Relaxed structures from a DFT study of interstitial O near the interface of orthorhombic Hf0.5Zr0.5O2(100) on amorphous SiO2

They can include metastable forms and reference structures, such as a clean host or a free molecule. Learned potentials proposed many of the starting structures, and made any amorphous part.

A periodic cell (Hf25O175Si37Zr25), relaxed in r2SCAN:
262
Lattice="11.3069 0 0 0.0483 11.343 0 0 0 25.8547" pbc="T T T"
O 5.174 4.248 0.046
O 9.687 8.014 0.001
O 11.222 10.288 0.048
O 6.718 1.096 0.158
O 2.884 6.034 0.173
O 4.936 7.668 0.217
O 9.316 1.861 0.28
O 0.328 6.777 0.312
O 7.259 8.853 0.258
O 2.486 10.958 0.368
Zr 2.481 1.899 0.91
O 4.053 3.796 0.894
Zr 9.098 4.136 0.938
Hf 1.064 4.956 0.892
Hf 3.566 9.338 1.078
Zr 11.31 8.608 1.188
Zr 4.615 5.902 1.343
Zr 6.837 10.717 1.266
Hf 10.492 0.62 1.436
Hf 5.863 2.756 1.394
Hf 8.233 7.414 1.401
O 8.8 10.748 1.735
O 4.275 1.427 1.755
O 10.913 3.697 1.808
O 6.582 6.212 1.858
O 1.877 8.453 1.883
O 7.682 3.322 2.42
O 2.021 3.442 2.428
O 5.35 10.074 2.416
O 0.973 1.099 2.461
O 8.898 5.621 2.575
O 4.192 7.887 2.63
O 9.924 7.936 2.554
O 6.486 1.059 2.736
O 3.237 5.619 2.744
O 11.046 10.245 2.685
O 0.717 6.148 2.94
O 5.325 4.031 3.018
O 7.504 8.662 2.981
O 3.024 10.66 3.043
O 9.803 1.627 3.107
Zr 4.596 0.49 3.634
Zr 0.278 2.862 3.605
Zr 2.428 7.349 3.632
Zr 7.079 5.123 3.652
Zr 9.28 9.705 3.722
Hf 7.964 1.826 4.017
Hf 3.431 4.091 4.043
Hf 10.324 6.309 4.011
Hf 5.67 8.584 3.966
Hf 1.264 10.896 3.98
O 3.495 1.991 4.432
O 10.339 4.246 4.504
O 5.83 6.531 4.475
O 1.234 8.804 4.503
O 8.089 11.11 4.51
O 0.517 1.298 5.035
O 5.082 10.331 5.039
O 7.307 3.565 5.064
O 9.582 8.102 5.057
O 1.69 3.566 5.233
O 2.749 5.83 5.162
O 8.482 5.838 5.22
O 3.946 8.091 5.249
O 6.188 1.302 5.333
O 10.72 10.399 5.271
O 4.69 4.256 5.721
O 0.182 6.525 5.728
O 6.974 8.814 5.675
O 2.494 11.094 5.71
O 9.174 2.022 5.759
Zr 2.315 1.811 6.291
Zr 9.121 4.093 6.301
Zr 4.58 6.358 6.292
Zr 0.081 8.642 6.277
Zr 6.865 10.899 6.292
Hf 10.379 0.646 6.614
Hf 8.136 7.432 6.593
Hf 3.662 9.688 6.616
Hf 5.874 2.885 6.668
Hf 1.374 5.147 6.673
O 6.442 6.234 7.109
O 1.94 8.562 7.127
O 4.15 1.742 7.179
O 10.962 3.975 7.164
O 8.693 10.84 7.167
O 0.841 1.137 7.606
O 9.9 7.965 7.649
O 7.639 3.443 7.728
O 3.164 5.662 7.719
O 5.416 10.245 7.665
O 8.794 5.699 7.847
O 11.049 10.229 7.831
O 2.005 3.402 7.944
O 4.293 7.99 7.86
O 6.542 1.169 7.983
O 7.523 8.573 8.328
O 9.776 1.759 8.43
O 5.25 3.955 8.429
O 0.763 6.276 8.353
O 3.073 10.823 8.377
Zr 6.951 5.234 8.92
Zr 2.518 7.449 8.891
Zr 9.227 9.755 8.892
Zr 4.757 0.656 8.971
Zr 0.186 2.9 8.963
Hf 10.218 6.442 9.189
Hf 1.227 10.842 9.152
Hf 5.713 8.722 9.295
Hf 7.943 1.946 9.36
Hf 3.432 4.061 9.357
O 5.7 6.624 9.685
O 1.213 8.783 9.651
O 10.313 4.373 9.824
O 3.534 1.983 9.99
O 8.287 11.292 9.971
O 0.637 1.229 10.122
O 9.614 8.177 10.242
O 2.731 5.845 10.274
O 5.161 10.479 10.266
O 7.308 3.722 10.426
O 8.418 6 10.409
O 10.721 10.402 10.371
O 3.9 8.225 10.546
O 6.194 1.476 10.639
O 1.608 3.565 10.637
O 7.03 8.968 10.945
O 11.316 6.567 11.028
O 4.667 4.317 11.06
O 2.266 10.853 11.129
O 9.174 2.226 11.154
Zr 2.189 1.573 11.525
Zr 9.052 4.303 11.508
Zr 4.463 6.426 11.461
Zr 0.15 8.689 11.458
Hf 10.013 0.435 11.68
Zr 6.757 10.982 11.691
Hf 8.251 7.584 11.845
Hf 1.242 5.29 11.866
Hf 5.915 3.068 12.123
O 6.398 6.405 12.163
O 1.85 8.246 12.293
Hf 3.372 9.533 12.314
O 10.876 4.014 12.525
O 0.281 1.502 12.627
O 8.484 11.128 12.602
O 3.019 5.828 12.854
O 9.903 8.211 12.893
O 3.489 1.003 12.97
O 8.791 5.836 13.009
O 10.995 10.356 12.96
O 5.187 10.405 13.104
O 6.104 1.289 13.151
O 7.459 3.836 13.245
O 4.628 7.776 13.191
O 1.903 3.298 13.277
Si 0.289 2.895 13.425
O 7.304 8.322 13.537
O 4.543 3.439 13.59
Si 6.12 7.273 13.578
Si 4.811 0.522 13.793
O 0.804 5.876 13.79
Si 10.348 9.306 14.031
Si 7.822 5.182 14.161
O 2.715 9.886 14.175
Si 2.284 6.141 14.341
Si 3.169 3.526 14.396
O 6.499 6.057 14.627
O 0.318 8.736 14.827
O 11.046 2.709 14.883
O 9.213 9.62 15.14
O 2.892 4.9 15.194
O 2.552 7.463 15.205
Si 1.89 8.948 15.183
O 4.77 0.684 15.418
O 2.857 2.356 15.477
O 8.699 4.995 15.5
O 0.363 0.296 15.966
Si 11.063 1.769 16.197
Si 4.099 1.839 16.371
O 5.041 3.169 16.541
O 9.526 7.363 16.457
O 9.507 1.572 16.589
Si 9.222 8.953 16.634
Si 9.414 5.776 16.739
O 1.805 9.566 16.699
O 10.807 5.01 17.064
Si 0.561 10.502 17.14
O 0.54 2.624 17.324
O 7.489 3.079 17.3
O 7.799 9.153 17.437
O 10.465 9.691 17.393
Si 6.034 3.59 17.749
Si 8.683 2.163 17.843
O 3.673 1.392 17.874
Si 11.072 3.801 18.127
O 8.634 5.578 18.126
O 6.096 5.163 18.159
O 0.87 11.339 18.494
O 8.051 0.933 18.665
O 9.716 3.085 18.698
Si 7.076 8.917 18.901
O 5.566 2.745 19.044
Si 7.336 5.812 19.021
O 5.458 9.058 19.176
Si 4.254 1.847 19.337
O 7.313 7.385 19.314
O 0.64 4.309 19.358
O 1.229 6.897 19.667
O 7.777 9.964 19.917
Si 8.433 0.07 19.973
O 0.529 9.359 20.038
Si 0.302 10.939 19.954
O 4.716 0.537 20.136
O 10.058 11.256 20.065
O 3.283 2.667 20.361
O 7.47 5.059 20.438
Si 1.154 5.435 20.361
O 3.069 8.709 20.379
Si 1.529 8.229 20.545
Si 4.675 8.786 20.595
O 2.653 5.129 20.847
O 0.985 0.396 21.128
O 5.079 4.354 21.2
O 7.981 0.903 21.256
O 5.188 7.441 21.345
Si 3.556 3.924 21.385
Si 4.683 0.16 21.715
Si 6.575 4.613 21.707
O 0.215 5.51 21.683
O 5.034 9.928 21.693
O 1.068 7.947 22.078
O 7.204 3.254 22.288
O 3.257 0.441 22.36
Si 7.235 1.655 22.439
Si 1.681 0.64 22.546
O 5.749 1.034 22.557
O 6.484 5.769 22.842
Si 0.46 6.635 22.832
Si 5.461 7.03 22.893
O 3.303 3.708 22.973
O 1.344 2.125 23.094
O 4.08 6.706 23.653
O 10.398 6.794 23.672
O 6.176 8.228 23.745
O 1.243 10.925 23.682
O 8.09 1.38 23.79
O 1.613 6.246 23.878
Si 2.431 2.881 24.063
Si 2.83 6.98 24.677
O 3.281 1.795 24.899
O 2.653 8.507 25.175
Si 5.881 8.691 25.25
Si 7.939 1.906 25.286
Si 10.171 6.467 25.26
Si 1.17 11.122 25.27
O 1.76 3.628 25.374
O 10.647 4.812 25.498
O 7.483 3.417 25.623
O 5.215 10.121 25.63
O 0.626 1.249 25.793
O 8.621 5.93 25.811

A periodic cell (Hf25O175Si37Zr25, charge -2), relaxed in r2SCAN:
262
Lattice="11.3069 0 0 0.0483 11.343 0 0 0 25.8547" pbc="T T T"
O 8.956 0.488 0.013
O 0.536 1.232 0.001
O 6.628 1.367 0.005
O 2.923 5.964 0.145
O 9.714 8.099 0.126
O 0.392 6.849 0.233
O 5.021 7.597 0.231
O 0.052 10.189 0.154
O 7.289 8.917 0.298
O 2.545 11.009 0.385
O 6.509 4.402 0.497
O 4.097 3.62 0.806
Zr 8.811 4.306 0.791
Zr 2.566 1.991 0.912
Hf 0.938 4.972 0.871
Zr 4.788 5.597 1.098
Hf 3.647 9.387 1.101
Zr 6.947 10.893 1.13
Zr 0.065 8.539 1.312
Hf 10.444 0.44 1.443
Hf 5.837 2.759 1.416
Hf 8.203 7.515 1.522
O 4.264 1.324 1.76
O 10.751 3.753 1.765
O 1.963 8.467 1.867
O 8.748 10.498 1.989
O 6.462 6.448 2.082
O 1.925 3.554 2.419
O 5.549 10.121 2.375
O 1.013 1.115 2.469
O 7.783 3.317 2.463
O 8.827 5.72 2.591
O 6.566 1.077 2.681
O 3.491 5.682 2.694
O 9.963 7.937 2.657
O 4.188 8.115 2.733
O 11.079 10.246 2.746
O 0.735 6.191 2.881
O 9.781 1.565 3.023
O 5.359 3.972 3.103
O 3.089 10.659 3.068
O 7.589 8.53 3.231
Zr 0.216 2.863 3.485
Zr 4.661 0.481 3.606
Zr 7.056 5.165 3.642
Zr 2.519 7.359 3.588
Zr 9.278 9.7 3.83
Hf 7.978 1.874 4.008
Hf 3.433 4.123 3.977
Hf 10.327 6.305 4.006
Hf 5.714 8.57 3.97
Hf 1.32 10.929 3.968
O 3.502 1.991 4.397
O 10.329 4.25 4.495
O 1.288 8.798 4.509
O 5.849 6.539 4.606
O 8.125 11.161 4.591
O 0.516 1.314 5.024
O 5.116 10.328 5.044
O 7.314 3.59 5.108
O 2.764 5.836 5.122
O 9.626 8.076 5.14
O 1.695 3.583 5.213
O 8.494 5.85 5.246
O 6.181 1.331 5.304
O 3.971 8.089 5.313
O 10.768 10.395 5.311
O 4.658 4.253 5.742
O 0.208 6.514 5.722
O 2.513 11.107 5.729
O 9.211 2.05 5.75
O 7.015 8.863 5.776
Zr 2.331 1.841 6.232
Zr 9.13 4.11 6.289
Zr 4.601 6.355 6.297
Zr 0.127 8.634 6.265
Zr 6.886 10.93 6.292
Hf 10.411 0.662 6.596
Hf 5.88 2.909 6.644
Hf 1.398 5.142 6.638
Hf 8.161 7.444 6.611
Hf 3.693 9.696 6.609
O 4.162 1.746 7.175
O 10.98 3.991 7.168
O 6.456 6.258 7.165
O 1.966 8.578 7.157
O 8.713 10.872 7.208
O 0.859 1.159 7.596
O 7.65 3.46 7.748
O 3.159 5.676 7.727
O 9.926 7.988 7.689
O 5.429 10.262 7.68
O 11.077 10.241 7.843
O 2.03 3.411 7.934
O 8.816 5.712 7.87
O 4.307 8.007 7.909
O 6.56 1.186 7.981
O 9.792 1.78 8.442
O 5.261 3.979 8.436
O 0.774 6.291 8.356
O 7.552 8.585 8.395
O 3.092 10.833 8.399
Zr 4.764 0.672 8.947
Zr 0.204 2.92 8.937
Zr 6.966 5.254 8.921
Zr 2.522 7.464 8.888
Zr 9.257 9.774 8.889
Hf 1.243 10.86 9.139
Hf 10.237 6.467 9.191
Hf 7.957 1.966 9.349
Hf 3.44 4.089 9.335
Hf 5.728 8.742 9.302
O 5.714 6.643 9.725
O 1.23 8.801 9.679
O 10.325 4.391 9.83
O 3.553 2.005 9.99
O 8.313 11.314 10.01
O 0.666 1.246 10.111
O 2.751 5.867 10.286
O 9.623 8.2 10.277
O 5.19 10.506 10.265
O 7.318 3.738 10.44
O 8.429 6.02 10.426
O 10.74 10.427 10.383
O 6.209 1.499 10.643
O 1.613 3.592 10.614
O 3.91 8.252 10.601
O 0.03 6.593 11.033
O 7.022 8.983 11.003
O 4.669 4.331 11.069
O 9.184 2.249 11.164
O 2.283 10.867 11.151
Zr 2.205 1.595 11.497
Zr 9.069 4.322 11.501
Zr 4.486 6.445 11.472
Zr 0.151 8.716 11.462
Hf 9.996 0.453 11.68
Zr 6.762 11.004 11.69
Hf 1.264 5.313 11.85
Hf 8.255 7.596 11.856
Hf 5.931 3.086 12.1
O 6.413 6.399 12.197
O 1.834 8.277 12.346
Hf 3.364 9.543 12.332
O 10.894 4.042 12.514
O 0.289 1.523 12.624
O 8.481 11.157 12.632
O 3.018 5.872 12.86
O 9.911 8.218 12.908
O 3.488 1.046 12.972
O 8.808 5.841 13.027
O 10.979 10.38 12.977
O 5.175 10.426 13.111
O 6.1 1.31 13.157
O 1.937 3.347 13.218
O 7.474 3.833 13.248
O 4.644 7.773 13.239
Si 0.329 2.927 13.392
O 4.574 3.483 13.6
Si 6.136 7.266 13.61
O 7.322 8.31 13.579
Si 4.802 0.547 13.785
O 0.801 5.901 13.787
Si 10.331 9.323 14.035
Si 7.835 5.172 14.162
O 2.712 9.912 14.22
Si 2.272 6.184 14.341
Si 3.182 3.578 14.358
O 6.521 6.046 14.659
O 11.178 2.79 14.884
O 0.292 8.779 14.865
O 9.175 9.604 15.137
O 2.894 4.937 15.183
O 2.512 7.492 15.243
Si 1.865 8.989 15.219
O 4.737 0.703 15.415
O 2.827 2.398 15.422
O 8.712 4.957 15.506
O 0.324 0.325 15.972
Si 11.095 1.831 16.172
Si 4.037 1.86 16.337
O 9.506 1.719 16.447
O 9.506 7.335 16.474
O 5 3.166 16.556
Si 9.174 8.925 16.621
O 1.745 9.612 16.743
Si 9.392 5.748 16.754
O 10.783 5.002 17.125
Si 0.475 10.534 17.156
O 7.434 3.013 17.344
O 0.542 2.64 17.355
O 7.733 9.079 17.407
O 10.389 9.696 17.39
O 3.531 1.431 17.818
Si 8.687 2.121 17.77
Si 5.981 3.522 17.788
O 8.576 5.525 18.116
Si 11.037 3.779 18.175
O 6.041 5.089 18.216
O 0.618 0.073 18.509
O 8.193 0.751 18.45
O 9.682 3.018 18.695
Si 7.008 8.847 18.87
O 5.494 2.628 19.045
Si 7.298 5.752 19.042
O 5.392 8.959 19.14
Si 4.116 1.811 19.298
O 7.282 7.329 19.316
O 0.544 4.281 19.448
O 1.155 6.868 19.665
Si 8.355 0.021 19.88
O 0.547 9.356 19.905
O 7.666 9.932 19.867
O 4.433 0.421 20.022
Si 0.192 10.914 19.976
O 9.938 11.118 20.219
O 3.219 2.673 20.347
Si 1.101 5.43 20.411
O 3.043 8.626 20.364
O 7.45 4.998 20.455
Si 1.483 8.218 20.506
Si 4.641 8.73 20.588
O 2.624 5.132 20.821
O 7.737 1.03 20.946
O 0.864 0.346 21.162
O 5.046 4.327 21.219
Si 3.51 3.92 21.385
O 5.196 7.427 21.372
Si 4.514 0.123 21.62
O 4.987 9.918 21.639
Si 6.547 4.58 21.735
O 0.2 5.556 21.75
O 0.978 8.029 22.031
O 3.124 0.354 22.336
O 5.551 1.122 22.332
Si 7.083 1.613 22.282
O 7.157 3.22 22.336
Si 1.565 0.619 22.58
O 6.501 5.755 22.842
Si 0.44 6.731 22.864
Si 5.489 7.026 22.928
O 1.229 2.136 23.032
O 3.205 3.705 22.954
O 7.89 1.025 23.532
O 4.126 6.654 23.684
O 10.383 6.941 23.692
O 1.164 10.94 23.748
O 1.647 6.363 23.838
O 6.215 8.221 23.764
Si 2.291 2.894 24.036
Si 2.875 6.984 24.721
O 3.114 1.764 24.823
Si 8.071 1.533 25.049
O 8.648 2.994 25.187
O 2.779 8.519 25.192
O 1.639 3.672 25.318
Si 10.122 6.614 25.284
Si 5.925 8.669 25.291
Si 1.194 11.143 25.347
O 10.518 4.979 25.529
O 5.255 10.119 25.6
O 8.496 6.143 25.759

A periodic cell (Hf25O175Si37Zr25, charge -1, net moment 1 μB), relaxed in r2SCAN:
262
Lattice="11.3069 0 0 0.0483 11.343 0 0 0 25.8547" pbc="T T T"
O 6.522 1.216 0.038
O 2.942 5.969 0.079
O 9.732 7.989 0.131
O 11.254 10.123 0.103
O 4.974 7.636 0.217
O 9.393 2.253 0.286
O 5.087 4.201 0.28
O 0.45 6.828 0.292
O 7.272 8.814 0.291
O 2.464 10.916 0.378
Zr 2.354 1.78 0.983
Zr 9.167 4.225 0.974
Hf 1.168 5.035 0.998
Hf 3.626 9.318 1.058
Zr 6.914 10.811 1.075
Hf 10.213 0.439 1.317
Hf 5.94 2.792 1.317
Zr 4.663 5.843 1.294
Zr 0.035 8.53 1.346
Hf 8.231 7.422 1.469
O 4.229 1.666 1.78
O 10.954 3.852 1.899
O 6.602 6.184 1.859
O 1.955 8.48 1.899
O 8.689 10.498 2.04
O 0.877 1.057 2.434
O 7.654 3.369 2.445
O 5.417 10.073 2.354
O 2.013 3.35 2.479
O 3.085 5.559 2.557
O 8.89 5.634 2.629
O 6.531 1.034 2.667
O 4.213 7.868 2.655
O 9.912 7.91 2.666
O 11 10.231 2.725
O 0.686 6.257 2.931
O 9.717 1.593 3.003
O 5.226 4.108 2.955
O 3.043 10.742 3.012
O 7.504 8.433 3.158
Zr 4.643 0.506 3.562
Zr 0.225 2.791 3.567
Zr 2.45 7.341 3.63
Zr 7.05 5.137 3.653
Zr 9.235 9.657 3.831
Hf 1.246 10.89 3.944
Hf 7.937 1.823 4.008
Hf 3.404 4.059 3.982
Hf 5.662 8.598 3.955
Hf 10.303 6.294 4.056
O 3.511 1.967 4.453
O 10.331 4.224 4.533
O 5.778 6.513 4.496
O 1.239 8.79 4.491
O 8.082 11.127 4.593
O 0.488 1.254 5.024
O 5.066 10.35 5.028
O 7.283 3.559 5.067
O 2.767 5.792 5.09
O 1.667 3.531 5.234
O 8.453 5.819 5.249
O 9.588 8.041 5.152
O 6.16 1.312 5.307
O 3.925 8.089 5.265
O 10.715 10.362 5.307
O 9.178 2.016 5.743
O 4.666 4.233 5.714
O 0.218 6.509 5.739
O 6.96 8.826 5.73
O 2.458 11.066 5.717
Zr 2.315 1.781 6.265
Zr 9.107 4.076 6.297
Zr 4.577 6.338 6.27
Zr 0.089 8.622 6.292
Zr 6.845 10.91 6.296
Hf 10.364 0.627 6.614
Hf 8.122 7.424 6.62
Hf 3.657 9.685 6.607
Hf 5.85 2.883 6.653
Hf 1.374 5.108 6.654
O 6.423 6.22 7.124
O 1.94 8.557 7.14
O 4.137 1.727 7.189
O 10.952 3.975 7.181
O 8.676 10.835 7.203
O 0.82 1.132 7.603
O 7.619 3.432 7.732
O 3.142 5.652 7.696
O 9.9 7.959 7.688
O 5.398 10.237 7.681
O 11.041 10.217 7.846
O 8.783 5.689 7.864
O 4.284 7.98 7.873
O 6.529 1.159 7.983
O 1.999 3.384 7.952
O 9.76 1.758 8.433
O 5.233 3.95 8.433
O 0.758 6.259 8.358
O 7.516 8.552 8.368
O 3.061 10.823 8.384
Zr 6.939 5.226 8.921
Zr 2.506 7.434 8.881
Zr 9.22 9.745 8.902
Zr 4.742 0.646 8.97
Zr 0.176 2.892 8.955
Hf 10.215 6.435 9.193
Hf 1.217 10.837 9.15
Hf 5.694 8.716 9.3
Hf 7.928 1.94 9.357
Hf 3.42 4.05 9.352
O 5.688 6.615 9.7
O 1.211 8.775 9.661
O 10.305 4.366 9.833
O 3.525 1.977 10.002
O 8.282 11.291 9.994
O 0.628 1.22 10.125
O 2.73 5.834 10.274
O 9.607 8.169 10.266
O 5.15 10.475 10.278
O 7.295 3.715 10.431
O 8.406 5.995 10.416
O 10.712 10.396 10.377
O 1.595 3.558 10.641
O 3.889 8.219 10.566
O 6.184 1.47 10.65
O 11.317 6.564 11.033
O 7.013 8.966 10.97
O 4.655 4.306 11.071
O 2.257 10.846 11.14
O 9.162 2.224 11.158
Zr 2.176 1.567 11.525
Zr 9.043 4.299 11.503
Zr 4.458 6.418 11.465
Zr 0.143 8.687 11.459
Hf 9.994 0.433 11.678
Zr 6.746 10.977 11.7
Hf 8.243 7.581 11.85
Hf 1.238 5.284 11.864
Hf 5.905 3.06 12.124
O 6.39 6.401 12.175
O 1.834 8.247 12.317
Hf 3.36 9.524 12.321
O 10.867 4.018 12.526
O 0.264 1.504 12.634
O 8.473 11.131 12.618
O 3.006 5.834 12.86
O 9.895 8.212 12.904
O 3.47 1.005 12.983
O 8.784 5.833 13.008
O 10.992 10.36 12.956
O 5.169 10.402 13.118
O 6.085 1.286 13.168
O 4.619 7.768 13.208
O 1.899 3.302 13.272
O 7.449 3.83 13.251
Si 0.285 2.9 13.422
O 4.534 3.439 13.602
Si 6.112 7.267 13.588
O 7.299 8.313 13.557
Si 4.789 0.519 13.805
O 0.791 5.876 13.793
Si 10.34 9.318 14.027
Si 7.813 5.178 14.156
O 2.706 9.885 14.194
Si 2.267 6.148 14.345
Si 3.158 3.529 14.399
O 6.491 6.048 14.636
O 0.299 8.752 14.845
O 11.069 2.742 14.892
O 9.203 9.658 15.127
O 2.879 4.905 15.196
O 2.521 7.466 15.225
Si 1.87 8.959 15.202
O 4.735 0.675 15.434
O 2.831 2.361 15.483
O 8.704 5.003 15.49
O 0.362 0.332 15.992
Si 11.069 1.81 16.209
Si 4.067 1.836 16.382
O 9.497 7.397 16.446
O 5.022 3.158 16.527
O 9.504 1.629 16.571
Si 9.199 8.992 16.618
Si 9.401 5.807 16.722
O 1.776 9.586 16.719
O 10.796 5.055 17.07
Si 0.537 10.532 17.163
O 0.531 2.67 17.344
O 7.459 3.083 17.311
O 7.764 9.208 17.393
O 10.435 9.725 17.396
Si 6.001 3.603 17.733
Si 8.675 2.186 17.836
O 3.645 1.421 17.898
Si 11.05 3.846 18.137
O 6.054 5.191 18.075
O 8.603 5.599 18.094
O 0.777 0.036 18.518
O 8.084 0.922 18.63
O 9.693 3.121 18.695
Si 7.28 5.848 18.947
Si 7.049 8.965 18.86
O 5.518 2.805 19.052
O 7.25 7.419 19.22
O 5.441 9.143 19.163
Si 4.22 1.891 19.365
O 0.597 4.367 19.377
O 1.277 6.93 19.694
O 7.8 9.96 19.886
Si 8.42 0.082 19.967
O 0.535 9.392 20.03
Si 0.288 10.973 19.993
O 10.043 11.284 20.138
O 4.697 0.589 20.167
O 3.252 2.697 20.402
O 7.39 5.102 20.361
Si 1.1 5.481 20.401
O 3.078 8.774 20.403
Si 1.542 8.277 20.564
Si 4.687 8.853 20.598
O 2.544 5.11 20.982
O 0.977 0.421 21.171
O 7.869 0.922 21.196
O 4.996 4.443 21.212
O 5.224 7.502 21.315
Si 3.506 3.931 21.465
Si 6.522 4.662 21.646
O 0.105 5.624 21.672
O 5.062 9.98 21.703
Si 4.674 0.206 21.75
O 1.062 8.017 22.091
O 7.152 3.297 22.169
O 3.239 0.438 22.39
Si 7.205 1.717 22.407
Si 1.664 0.636 22.608
O 5.721 1.096 22.593
O 6.514 5.806 22.789
Si 0.442 6.707 22.845
Si 5.49 7.062 22.86
O 3.323 3.662 23.058
O 1.345 2.117 23.184
O 4.104 6.716 23.588
O 8.141 1.535 23.684
O 10.416 6.883 23.728
O 6.22 8.223 23.738
O 1.223 10.878 23.7
O 1.635 6.256 23.814
Si 2.458 2.836 24.169
Si 2.861 6.963 24.631
O 3.254 1.708 24.98
O 2.729 8.483 25.156
Si 8.072 1.587 25.281
Si 10.231 6.504 25.311
Si 5.922 8.655 25.252
Si 1.122 11.027 25.297
O 1.836 3.56 25.541
O 10.729 4.88 25.552
O 5.248 10.095 25.571
O 8.633 0.088 25.74
O 7.577 3.304 25.68
O 0.486 1.13 25.786
O 8.644 5.949 25.814
